Computed values

TiCoSn (space group P63/mmc) by LDA (remark: doubtful: it includes the strain energy of another functional's geometry) → E_f -0.29 eV per atom